Calculated properties

Formula & Symmetry & Theory & μ$_{spin}$(Mn) [μB] & expt. \\
\hline
MnBr2 & P-3m1 & LAK & 4.54 & ordered moment = 5 μB (CdI2 type, for Mn) \\
alpha-MnMoO$_4$ & - & AM05 & 3.89 & - \\